DFT results

Co3Ge2 in Pnma
functional: r²SCAN
magnetic moment: 0.00 μB per atom

Os3WZrY(21-30) slab in P6_3mc
functional: r²SCAN
surface energy: 2.53 J/m²

Zn3K2O4 in C2/c
functional: r²SCAN
density: 4.31 g/cm³
energy above competing phases: -17 meV/atom
cohesive energy: 3.53 eV/atom

OsSi2 (osmium disilicide) in C2/m
functional: r²SCAN
density: 9.64 g/cm³
energy above competing phases: 72 meV/atom
cohesive energy: 6.23 eV/atom
states at Fermi level: 0.09 per eV per atom
expt.: OsSi2 (orthorhombic, Cmce): density = 9.66 g/cm³ (X-ray density, X-ray diffraction)

Hf2O10P2(100) slab in Cmce
functional: r²SCAN
ionization energy: 7.15 eV

Mo2WSc in Fm-3m
functional: r²SCAN
formation energy: 0.14 eV per atom

SnGaHf in P4/nmm
functional: r²SCAN
volume: 21.1 Å³ per atom

NaBaZrSbO6 in P42/mmc
functional: HSE
calculated least direct gap: 5.10 eV

CaC2O4 (calcium ethanedioate) in Pmna
functional: HSE
calculated band gap: 4.93 eV

PdGa15O17F15 in P2
functional: r2SCAN+rVV10
density: 5.52 g/cm³
energy above competing phases: 42 meV/atom
cohesive energy: 4.62 eV/atom

In4Zr5 in I4/mmm
functional: GGA-PBEsol
magnetic moment: 0.00 μB per atom

SrCaMg4N4 in P21/m
functional: HSE
calculated least direct gap: 3.07 eV
calculated band gap with spin-orbit coupling: 3.06 eV
density: 3.44 g/cm³
energy above competing phases: 67 meV/atom